Simulation summary

formula  symmetry  case  functional  remark  result
CrAl  Pnma  -  PBEsol+DMFT  -  largest long-lived d-shell local moment in the paramagnetic state 0.180 μ_B; maximum equal-time d-shell moment 2.003 μ_B
ordered Cd0.2Hg0.8S0.2Se0.8  Imm2  (010) face, film thickness 8.6 Å  HSE06 hybrid DFT  -  calculated Eg 1.40 eV
ordered W0.2Mo0.8S0.8Se1.2  -  two-dimensional crystal  HISS  doubtful  conduction band minimum below the vacuum level 4.11 eV
BaCrS3  P63/mmc  (10-10) face, film thickness 22.8 Å  GGA-PBEsol  -  γ_surf 0.33 J/m2
BiSb5Se6Te3  Cm  -  r²SCAN+D3(BJ)  -  electron band mass 0.12 m_0
CaSnS2  P4/nmm  (001) surface, 11.4 Å film  r2SCAN meta-GGA  -  E_vac − E_VBM 4.33 eV
NaO4I  C2/c  (001) surface, 5.9 Å film  r2SCAN meta-GGA  -  γ_surf 0.25 J/m2
La2PtAl6Si4  R-3m  silicon-site tin (Sn_Si) (site 1 of 2), on 1 of 16 sublattice sites  PET-OMAD-S (machine-learned potential)  -  substitution energy E_sub 0.44 eV